Computed values

Crystal & System & Method & Remark & Result \\
\hline
amorphous InGaZnO4 of low density (5.53 g/cm³) & O atom (bonded to 2 In and 1 Zn at 1.90 to 2.07 Å), defect-free, quenched sample 8 & r2SCAN with semicore states & such values missed their lab check; a learned potential made the glass & ¹⁷O quadrupolar coupling constant C_Q 5.22 MHz \\
amorphous indium gallium zinc oxide with an atomic ratio of In:Ga:Zn = 3:1:2 & O atom (bonded to 2 In and 1 Zn; to 3 In and 1 Zn without the defect; 2.50 Å from the defect) at an O vacancy (charge +2; the missing O was bonded to 2 In and 1 Ga; nearest metals In at 2.3 Å, In at 2.4 Å, Ga at 2.6 Å, Zn at 3.4 Å and Ga at 3.5 Å) & LAK on r2SCAN geometries & such values missed their lab check; a learned potential made the glass & ¹⁷O quadrupolar coupling constant C_Q 4.59 MHz \\
amorphous indium gallium zinc oxide with an atomic ratio of In:Ga:Zn = 4:2:3 & O atom (bonded to 1 In, 1 Ga and 1 Zn; 3.28 Å from the defect) at an O vacancy holding one H (charge -1; as H on metal; the missing O was bonded to 2 In and 1 Zn; nearest metals In at 1.7 Å, In at 2.1 Å, Zn at 2.1 Å, In at 3.4 Å and In at 3.5 Å) & LAK on r2SCAN geometries & such values missed their lab check; a learned potential made the glass; metals trap two of the electrons, and in HSE06 such forms are almost never as stable as charge +1 & ¹⁷O quadrupolar coupling constant C_Q 3.93 MHz \\
amorphous indium gallium zinc oxide with an atomic ratio of In:Ga:Zn = 1:1:2 & O atom (bonded to 1 In and 3 Zn; 3.20 Å from the defect) at interstitial H (charge -1; as a hydroxyl; nearest metals Zn at 2.5 Å, Zn at 2.6 Å, Ga at 2.9 Å, In at 3.4 Å and Ga at 3.5 Å) & LAK on r2SCAN geometries & such values missed their lab check; a learned potential made the glass; metals trap two of the electrons, and in HSE06 such forms are almost never as stable as charge +1 & ¹⁷O quadrupolar coupling constant C_Q -2.64 MHz \\
amorphous Ga₂O₃ & O atom (bonded to 3 Ga at 1.81 to 1.91 Å), melt-quench model no. 3, without defects & LAK on r2SCAN geometries & such values missed their lab check; a learned potential made the glass & ¹⁷O quadrupolar coupling constant C_Q 5.56 MHz \\
amorphous In-Zn oxide (In:Zn = 1:3) & O atom (bonded to 1 In and 2 Zn at 1.98 to 2.08 Å), defect-free, quenched sample 1 & LAK on r2SCAN geometries & such values missed their lab check; a learned potential made the glass & ¹⁷O quadrupolar coupling constant C_Q 2.23 MHz \\
amorphous indium gallium zinc oxide with an atomic ratio of In:Ga:Zn = 3:1:1 & O atom (bonded to 3 In and 1 Ga; 2.35 Å from the defect) at an O vacancy (charge +2; the missing O was bonded to 2 In, 1 Ga and 1 Zn; nearest metals Zn at 2.1 Å, In at 2.4 Å, Ga at 2.5 Å, In at 2.7 Å and Zn at 3.3 Å) & r2SCAN & such values missed their lab check; a learned potential made the glass; includes a lasting rearrangement of the glass & ¹⁷O quadrupolar coupling constant C_Q -3.22 MHz; asymmetry parameter η of the electric field gradient tensor 0.42 \\
In-Ga-O in the amorphous phase (In:Ga at. ratio 1:2) & O atom (bonded to 2 In and 1 Ga; 3.83 Å from the defect) at interstitial H (charge -1; as H on metal; nearest metals Ga at 1.8 Å, In at 1.9 Å, In at 2.7 Å, Ga at 2.9 Å and Ga at 3.4 Å) & LAK on r2SCAN geometries & such values missed their lab check; a learned potential made the glass; usually not the lowest form at this charge & ¹⁷O quadrupolar coupling constant C_Q 5.38 MHz \\
amorphous In-Zn oxide (In:Zn = 1:5) & O atom (bonded to 4 Zn; 2.45 Å from the defect) at an O vacancy holding two H (charge 0; as two H on metals; the missing O was bonded to 1 In and 3 Zn; nearest metals Zn at 2.0 Å, Zn at 2.1 Å, In at 2.4 Å, Zn at 2.6 Å and Zn at 2.6 Å) & LAK on r2SCAN geometries & such values missed their lab check; a learned potential made the glass & ¹⁷O quadrupolar coupling constant C_Q 2.02 MHz \\
amorphous indium gallium zinc oxide with an atomic ratio of In:Ga:Zn = 1:3:2 & O atom (bonded to 1 In and 2 Ga at 1.84 to 2.16 Å), melt-quench model no. 4, without defects & r2SCAN & such values missed their lab check; a learned potential made the glass & ¹⁷O quadrupolar coupling constant C_Q 5.43 MHz; asymmetry parameter η of the electric field gradient tensor 0.18 \\
amorphous In-Ga-Zn oxide (In:Ga:Zn = 2:2:1) & O atom (bonded to 3 In and 1 Zn; 3.77 Å from the defect) at interstitial H (charge -1; as H on metal; nearest metals Ga at 1.8 Å, Zn at 1.9 Å, In at 2.0 Å, Ga at 3.3 Å and Zn at 3.7 Å) & LAK on r2SCAN geometries & such values missed their lab check; a learned potential made the glass; usually not the lowest form at this charge & ¹⁷O quadrupolar coupling constant C_Q 2.20 MHz \\
Ga-Zn-O in the amorphous phase (Ga:Zn at. ratio 1:2) & O atom (bonded to 4 Zn; 3.41 Å from the defect) at an O vacancy (charge 0; the missing O was bonded to 1 Ga and 3 Zn; nearest metals Zn at 1.5 Å, Ga at 1.7 Å, Zn at 2.0 Å, Zn at 3.1 Å and Zn at 3.2 Å) & LAK on r2SCAN geometries & such values missed their lab check; a learned potential made the glass & ¹⁷O quadrupolar coupling constant C_Q 2.84 MHz \\
amorphous indium gallium zinc oxide with an atomic ratio of In:Ga:Zn = 2:1:1 & O atom (bonded to 1 In and 3 Zn; 3.14 Å from the defect) at interstitial H (charge +1; as a hydroxyl; nearest metals In at 2.6 Å, In at 2.8 Å, Ga at 2.8 Å, In at 2.9 Å and Ga at 3.1 Å) & HSE06 on r2SCAN geometries & such values missed their lab check; a learned potential made the glass & ¹⁷O quadrupolar coupling constant C_Q -3.51 MHz \\
In-Zn-O in the amorphous phase (In:Zn at. ratio 2:1) & O atom (bonded to 4 In; 3.67 Å from the defect) at interstitial H (charge +1; as a hydroxyl; nearest metals Zn at 2.7 Å, In at 2.7 Å, In at 2.9 Å, Zn at 3.0 Å and In at 3.2 Å) & HSE06 on r2SCAN geometries & such values missed their lab check; a learned potential made the glass & ¹⁷O quadrupolar coupling constant C_Q -1.49 MHz \\